Calculated properties

Compound, Space group, Theory, Computed energy gap [eV]
LuAlBr2Cl4, #1, HSE06+D3, 5.5